Calculated properties

BaSnHf<sub>2</sub>O<sub>6</sub> (Pmm2) by GLLB-SC (remark: doubtful) -> hole mass (harmonic mean over directions) 2.201 m_e
MoReS4 (R3m) by vdW-DF-cx -> density of states within about 0.2 eV of the Fermi level 0.648 states/eV per atom